When wurtzite ZnO with Ca on 8.33% of the cation sites ((0001) film at +2% biaxial strain, one quasi-random Zn44Ca4O48 cell) is calculated with r²SCAN+rVV10 (remark: not checked against measurements), the lattice constant a is 3.337 Å and the lattice constant c is 5.074 Å. When the reaction NiCl2(g) + SiH3Cl(g) → NiSi(s) + Cl2(g) + H2(g) + HCl(g) is calculated with rev-vdW-DF2 (remark: this method missed its lab check, putting depositions too far uphill), the electronic reaction energy is -0.16 eV, the reaction free energy with each gas at 1 bar (200 °C) is -0.50 eV, the reaction free energy with each gas at 1 bar (300 °C) is -0.56 eV and the reaction free energy with each gas at 1 bar (400 °C) is -0.62 eV. When the reaction O-H* + RuCpEt(CO)2 → O-Ru(C5H5)(CO)2* + C2H6 (RuCpEt(CO)2 = dicarbonyl(cyclopentadienyl)(ethyl)ruthenium) on amorphous HfO2 with 6.7 OH per nm² (1.19 nm² cell) is calculated with r²SCAN+rVV10 (remark: this method missed its lab check on barriers; one patch of a glass that a learned potential made), the activation barrier (from the adsorbed state) is 1.77 eV and the transition-state energy (relative to the separated reactants) is 0.71 eV. We ran HSE06 on r²SCAN geometries on an H atom (neighbours Ga at 1.56 Å (which has 3 O), Ga at 1.95 Å (3 O); nearest O at 2.52 and 2.66 Å) at an O vacancy holding one H (charge 0; as H on metal; the missing O was bonded to 2 Ga and 1 Zn; nearest metals Ga at 1.7 Å, Zn at 1.9 Å, Ga at 1.9 Å, Ga at 2.9 Å and Zn at 3.5 Å) in amorphous indium gallium zinc oxide with an atomic ratio of In:Ga:Zn = 1:3:2 (remark: not checked against measurements; a learned potential made the glass; this form is never the stable one in HSE06) and found that its isotropic ¹H hyperfine coupling is 102 MHz, its principal ¹H hyperfine value (smallest in size) is 93.0 MHz, its principal ¹H hyperfine value (middle in size) is 96.0 MHz and its principal ¹H hyperfine value (largest in size) is 116 MHz. We ran r²SCAN+rVV10 on a free-standing (101) film of 8 cation layers cut from polar orthorhombic (Pca21) Hf0.5Zr0.5O2 (polar axis c, Hf and Zr in alternate planes, with 3 × (O replaced by 2 F) on each face per 37 Å² cell) (remark: not checked against measurements) and found that its mean bond length of O bound to 3 cations (at the polarization's positive face) is 2.10 Å and its mean Bader charge of O bound to 3 cations (at the polarization's positive face) is -1.28 e. When the gas-phase reaction SbH2(OEt) → SbH2(OH) + C2H4 is calculated with ωB97M-V//PBE0-D3(BJ) (remark: not checked against measurements), the activation enthalpy at 298 K (one step) is 259.7 kJ/mol, the Gibbs energy of activation at 298 K and 1 bar (one step) is 256 kJ/mol, the Gibbs energy of activation at 500 K and 1 bar (one step) is 254 kJ/mol and the Gibbs energy of activation at 700 K and 1 bar (one step) is 251 kJ/mol. We ran transition-state theory on rev-vdW-DF2//r²SCAN+rVV10 on the reaction Cl* + aniline → NHPh* + HCl on β-Si3N4(0001) surface with 6.0 Cl atoms and 6.0 NH groups per nm² (1.50 nm² supercell, gas pressure 10 Pa) (remark: this method missed its lab check on sticking probabilities) and found that its log10 of the net rate per site in s⁻¹, ignoring competing reactions (150 °C) is -18.2, its log10 of the net rate per site in s⁻¹, ignoring competing reactions (250 °C) is -15.1, its log10 of the net rate per site in s⁻¹, ignoring competing reactions (350 °C) is -12.9 and its log10 of the net rate per site in s⁻¹, ignoring competing reactions (450 °C) is -11.3. When the first transition state for cleavage of the Si–Ge bond in the SiGe cluster model SiH2(GeH3)-GeH3 by HF2⁻ in aqueous solution (3 further explicit waters, etchant at 1 mol/L, associative path; at this point: Si-F forms) is calculated with B3LYP-D4/C-PCM, the Si-Ge distance (bond to the leaving group) is 2.477 Å, the magnitude of the imaginary frequency is 67 cm-1, the Si-F distance (forming bond) is 2.062 Å and the angle between the forming bond and the bond to the leaving group is 177 degrees. When an O atom (bonded to 4 In; 3.47 Å from the defect) at an O vacancy (charge 0; the missing O was bonded to 4 In; nearest metals In at 1.6 Å, In at 1.8 Å, In at 2.4 Å, In at 2.5 Å and In at 3.7 Å) in amorphous In2O3 is calculated with r2SCAN meta-GGA (remark: not checked against measurements; a learned potential made the glass; with the core hole its sign may differ), the initial-state O 1s binding-energy shift (relative to its element's mean in the defect-free film) is 0.01 eV and the initial-state O 1s binding-energy shift (relative to the same atom without the defect) is -0.10 eV. We ran ωB97M-V//r²SCAN+rVV10 on HF adsorbate on a bare silicon (100) substrate, p(2×2) buckled-dimer surface (molecular adsorption, coverage 0.85 nm⁻²) (remark: the same calculation in r2SCAN+rVV10 missed its lab check; at best metastable, as a reacted form is lower in r2SCAN+rVV10) and found that its adsorption energy (negative if bound) is -0.39 eV. We ran transition-state theory on rev-vdW-DF2//r²SCAN+rVV10 on bis(ethylcyclopentadienyl)ruthenium adsorbed on a full inhibitor layer of aniline (bound by aniline → C6H6N* + ½ H2; 5.4 per nm²), less one molecule per cell, on bare Cu(111) (1.48 nm² cell, gas at 10 Pa) (remark: not checked against measurements; with estimated vibrations) and found that its log10 of the equilibrium fractional coverage by the intact molecule, ignoring reactions (250 °C) is -9.3. We ran r2SCAN meta-GGA on cleavage on the (10-11) plane of C1 Si1 (space group P6_3mc) (4H, interlayer spacing 0.48 Å at the cut, complementary Si- and C-terminated faces) (remark: not checked against measurements; may depend on the slab's thickness) and found that its relaxed work of separation (both faces together, in the 1×1 cell) is 6.65 J/m², its rigid work of separation (both faces together, unrelaxed) is 8.26 J/m² and its rigid work of separation per broken bond is 3.31 eV. We ran rev-vdW-DF2 on r²SCAN+rVV10 geometries on one Co atom on free-standing monolayer graphene with a pore from four removed atoms (one C and its three nearest neighbours) edged by 6 atoms each bearing one H (remark: not checked against measurements; leaving the opening costs more) and found that its barrier to pass through the sheet from where it lands is 0.72 eV. When the reaction [C6H6N]* + Hf(NMe2)4 → NMe2* + [C6H6N]Hf(NMe2)3* (Hf(NMe2)4 = tetrakis(dimethylamido)hafnium) at a full inhibitor layer of aniline (bound by aniline + OH* → C6H6N* + H2O; 2.3 per nm²) on hydroxylated m-ZrO2(-111) surface (4.5 bridging OH/nm²) (1.33 nm² supercell, gas pressure 10 Pa) is calculated with transition-state theory on HSE06-D3(BJ)//r²SCAN+rVV10 (remark: not checked against measurements; from a constrained structure, not a true saddle; in the adsorbed product the ligand only bridges to the surface; the product can fall back, so it assumes a further step that takes 1 s; the top may be a constrained point on the way into the layer; with estimated vibrations), the log10 of the net rate per site in s⁻¹, ignoring competing reactions (150 °C) is -11.2, the log10 of the net rate per site in s⁻¹, ignoring competing reactions (250 °C) is -13.2 and the log10 of the net rate per site in s⁻¹, ignoring competing reactions (350 °C) is -14.5. When the Cu-B pair (Cu(i)–B(Si)) in α-quartz SiO2 (charge +1, spin 1/2, about C1 symmetry, nucleus: B with 4 O at 1.39 to 1.59 Å and 1 Cu at 2.53 Å, part of the defect, 2.53 Å from the atom with the most spin) is calculated with HSE06 hybrid DFT (remark: in a test radical the isotropic part was over 25% off the all-electron value), the isotropic ¹¹B hyperfine coupling a is -2.50 MHz and the axial ¹¹B hyperfine coupling b (A∥ = a + 2b) is 1.30 MHz. We ran RPBE//rev-vdW-DF2 on the reaction CH3NH2* → CH3* + NH2* on Ni-terminated δ-Ni2Si(100) (axes b < a < c) and found that its activation barrier from the adsorbed reactant is 2.02 eV and its energy of the transition state relative to the gas-phase reactant is 1.15 eV.